With r2SCAN+D4, we obtain for LaOI (lanthanum oxyiodide) in R-3m a magnetic moment per atom of 0.00 μ_B/atom. With PBE+D3, we obtain for NbO5Ta in Cm a magnetic moment per atom of 0.00 μ_B/atom. Calculations on Co3Sb4Ta3 in I-43d with r2SCAN meta-GGA yield a magnetic moment per atom of 0.00 μ_B/atom. With r2SCAN meta-GGA, we obtain for chalcopyrite silver gallium telluride a magnetic moment per atom of 0.00 μ_B/atom. Calculations on LiInGeS4 in Pc with r2SCAN+rVV10 yield a magnetic moment per atom of 0.00 μ_B/atom. With r2SCAN+rVV10, we obtain for Bi2C4O6 in P-1 a magnetic moment per atom of 0.00 μ_B/atom. Calculations on AuK3Te2 in R-3c with r2SCAN+rVV10 yield a magnetic moment per atom of 0.00 μ_B/atom. With r2SCAN meta-GGA, we obtain for SnV3 in Pm-3n a magnetic moment per atom of 0.00 μ_B/atom. Calculations on CaKS4Ta in Pnma with r2SCAN+rVV10 yield a magnetic moment per atom of 0.00 μ_B/atom. With r2SCAN+D4, we obtain for AsClHg2 in Pmma a magnetic moment per atom of 0.00 μ_B/atom. Calculations on Al2AsGaSe3 in Cm with r2SCAN+rVV10 yield a magnetic moment per atom of 0.00 μ_B/atom. With r2SCAN+rVV10, we obtain for Cl6MgTi in R-3 a magnetic moment per atom of 0.00 μ_B/atom. Calculations on L12 Pt3Zr in Pm-3m with r2SCAN meta-GGA yield a magnetic moment per atom of 0.00 μ_B/atom. With r2SCAN meta-GGA, we obtain for CuSr in P6_3/mmc a magnetic moment per atom of 0.00 μ_B/atom. Calculations on NaAuF4 (sodium tetrafluoroaurate) in P4/mbm with DFT (PBEsol) yield a magnetic moment per atom of 0.00 μ_B/atom. Calculations on Al2O5Pb2 in C2/c with r2SCAN meta-GGA yield a magnetic moment per atom of 0.00 μ_B/atom. With r2SCAN+rVV10, we obtain for SbF3 in P21/m a magnetic moment per atom of 0.00 μ_B/atom. Calculations on NbP (niobium phosphide) in Fm-3m with r2SCAN+rVV10 yield a magnetic moment per atom of 0.00 μ_B/atom. Calculations on Pd2IrTe4 in P2/m with r2SCAN+rVV10 yield a magnetic moment per atom of 0.00 μ_B/atom. Calculations on LiGaSnS4 in I-4 with r2SCAN+rVV10 yield a magnetic moment per atom of 0.00 μ_B/atom. With r2SCAN meta-GGA, we obtain for AlSi2Y2 in Immm a magnetic moment per atom of 0.00 μ_B/atom. Calculations on Pt3Y4 in I-43d with r2SCAN meta-GGA yield a magnetic moment per atom of 0.00 μ_B/atom. Calculations on Zn2In(BO3)Br2 in R3 with r2SCAN meta-GGA yield a magnetic moment per atom of 0.00 μ_B/atom. With r2SCAN+D4, we obtain for Cl4CuGa in P-42c a magnetic moment per atom of 0.00 μ_B/atom. Calculations on Al2S2Te in Imm2 with r2SCAN+rVV10 yield a magnetic moment per atom of 0.00 μ_B/atom. With HSE06 hybrid DFT, we obtain for GeO6TeZn in P312 a magnetic moment per atom of 0.00 μ_B/atom. With r2SCAN meta-GGA, we obtain for KNb5O13 in Pbcm a magnetic moment per atom of 0.00 μ_B/atom. Calculations on CeRhIn in P-62m with DFT (PBEsol) yield a magnetic moment per atom of 0.00 μ_B/atom. With DFT-LDA, we obtain for MgMoO4 (magnesium molybdate) in Cmcm a magnetic moment per atom of 0.00 μ_B/atom. With r2SCAN meta-GGA, we obtain for GeSSc in P4/nmm a magnetic moment per atom of 0.00 μ_B/atom. With r2SCAN+rVV10, we obtain for Cl5Cs3I2Pb2 in I4/mmm a magnetic moment per atom of 0.00 μ_B/atom. Calculations on ZrCl4 (zirconium(IV) chloride) in Fdd2 with r2SCAN+D4 yield a magnetic moment per atom of 0.00 μ_B/atom.